DFT results

1. Zn2ScTi2TaO10 in Pmmn: r2SCAN meta-GGA energy of formation -2.92 eV per atom
2. AlVO4 in P3121, hydrogen at an interstitial site (H_i): derived from HSE06, and from the study of a defect (r2SCAN, against HSE06's band edges) formation energy of H⁺ at hydrogen's donor level 1.12 eV
3. NiCd in Cmcm: r2SCAN meta-GGA density 9.49 g/cm³, energy above competing phases 144 meV/atom, cohesive energy 2.74 eV/atom, states at Fermi level 0.55 per eV per atom
4. Fe3Co8Ni12B6 in Fm-3m: r2SCAN meta-GGA calculated band gap 0.00 eV
5. CeRu2P2 in I4/mmm: r2SCAN meta-GGA (remark: the magnetic order is undecided) net moment 0.13 μB per atom
6. CdTeO4 in Pbcn: the study of doping limits (r2SCAN, against HSE06's band edges) p-type doping limit above the valence-band top 1.43 eV
7. Fe2Pt3Al in P-3m1: r2SCAN meta-GGA volume 14.2 Å³ per atom
8. MgNi in Fd-3m: r2SCAN meta-GGA bulk modulus 83 GPa